When interstitial hydrogen in amorphous InGaZnO₄ quenched at 3 K/ps (mean over sites) is calculated with DD-PBE0 (remark: a learned potential made the glass; not checked against measurements; in r2SCAN it would probably ionise first at some sites), the lowest barrier for a single H hop between metal atoms, charge state -1 is 0.70 eV.